CsCrAs (#129) by r²SCAN → crystal density 3.67 g/cm³, E_coh 2.79 eV atom⁻¹, N(EF) 0.403 per eV per atom
LaNiBN (#129) by PBE → crystal density 7.04 g/cm³, formation energy ΔEcp relative to the most competing phases -13 meV per atom, E_coh 6.07 eV atom⁻¹, N(EF) 0.45 per eV per atom
KMnVO4 (#147) by r2SCAN+U → crystal density 3.06 g/cm³
CsFeSnS4 (#8) by r2SCAN+rVV10 → E_f -0.7 eV atom⁻¹